Pt3Co3Al2 (No. 47); PET-OMat-S (machine-learned potential); formation energy from the elements -0.5 eV per atom
HfSn2 (No. 181); r2SCAN meta-GGA; formation energy from the elements -0.3 eV per atom
Ta3Co2Mo4 (No. 164); r2SCAN meta-GGA; formation energy from the elements 0.2 eV per atom
BaSrBi2O6 (Cm); DFT-LDA (remark: doubtful: it includes the strain energy of another functional's geometry); formation energy from the elements -2.2 eV per atom
KMgSbBr2Cl4 (No. 5); r2SCAN meta-GGA; formation energy from the elements -1.6 eV per atom
Sr2MgHgAs4 (No. 119); PET-MAD-S 1.6 (machine-learned potential); formation energy from the elements -0.8 eV per atom
Sr2CaBr6 (No. 12); PET-OMat-S+D3(BJ) (machine-learned potential); formation energy from the elements -2.4 eV per atom
Ni3AuAl2 (P6/mmm); r2SCAN meta-GGA; formation energy from the elements -0.2 eV per atom
Sr2CaBN3 (No. 123); GGA-PBEsol; formation energy from the elements -1.1 eV per atom
LiMgLa2Ir2Si4 (No. 21); r2SCAN+rVV10 (remark: doubtful: it includes the strain energy of another functional's geometry); formation energy from the elements -0.8 eV per atom
Cu2InBS4 (I-4); GGA-PBEsol; formation energy from the elements -0.4 eV per atom
W2Mn4GeSi (P4/mmm); DFT-LDA (remark: doubtful: it includes the strain energy of another functional's geometry); formation energy from the elements -0.2 eV per atom
PbZn4S3Se2 (No. 12); DFT-LDA (remark: doubtful: it includes the strain energy of another functional's geometry); formation energy from the elements -0.6 eV per atom
LuFeSi (Cmcm); GGA-PBEsol; formation energy from the elements -0.6 eV per atom
C7H3F2Sb (No. 11); DFT-LDA (remark: doubtful: it includes the strain energy of another functional's geometry); formation energy from the elements -0.1 eV per atom
CsRbPtCl4Br2 (No. 119); DFT-LDA (remark: doubtful: it includes the strain energy of another functional's geometry); formation energy from the elements -1.4 eV per atom
ZrNiSi (No. 189); PET-OMat-S (machine-learned potential); formation energy from the elements -0.8 eV per atom
ScPtCuZn (F-43m); PET-OMat-S (machine-learned potential); formation energy from the elements -0.6 eV per atom
Pd3NiGe4 (Pm); BEEF-vdW (remark: doubtful: it includes the strain energy of another functional's geometry); formation energy from the elements -0.3 eV per atom
CaPd2GeSi (P4/nmm); MACE-MPA-0 (machine-learned potential); formation energy from the elements -0.7 eV per atom
VGa4 (No. 229); MACE-MPA-0 (machine-learned potential); formation energy from the elements -0.1 eV per atom
WSn2S4Se2 (No. 12); vdW-DF (remark: doubtful: it includes the strain energy of another functional's geometry); formation energy from the elements -0.5 eV per atom
RuMn2Al3 (P4/mmm); DFT-LDA (remark: doubtful: it includes the strain energy of another functional's geometry); formation energy from the elements -0.3 eV per atom
TiNbC2 (P4/mmm); MACE-MPA-0 (machine-learned potential); formation energy from the elements -0.7 eV per atom
Cu2HgGeSTe3 (No. 8); GGA-PBEsol; formation energy from the elements -0.1 eV per atom
Ag2Sn3PbAs6 (No. 1); r2SCAN+rVV10 (remark: doubtful: it includes the strain energy of another functional's geometry); formation energy from the elements 0.0 eV per atom
TiRhCoGa (No. 119); PET-OMat-S (machine-learned potential); formation energy from the elements -0.7 eV per atom
Zr2MnNi2 (No. 71); MACE-MPA-0 (machine-learned potential); formation energy from the elements -0.3 eV per atom
Mo2As2P (No. 8); PET-OMat-S (machine-learned potential); formation energy from the elements -0.3 eV per atom
MgLi2SnS4 (No. 121); MACE-MPA-0 (machine-learned potential); formation energy from the elements -1.1 eV per atom
Li2GaMnSe4 (P2/m), spins ferromagnetic; r2SCAN meta-GGA (remark: doubtful: it includes the strain energy of another functional's geometry); formation energy from the elements -0.9 eV per atom
TiSnS2Se2 (No. 12); r2SCAN meta-GGA (remark: doubtful: it includes the strain energy of another functional's geometry); formation energy from the elements -0.9 eV per atom